Simulation summary

With r2SCAN, we obtain for KAlBr<sub>4</sub> (P2<sub>1</sub>2<sub>1</sub>2<sub>1</sub>) a formation energy of -1.59 eV per atom.
Calculations on Li<sub>2</sub>P<sub>2</sub>S<sub>6</sub> (C2/m) with r2SCAN+D4 yield a formation energy of -0.68 eV per atom.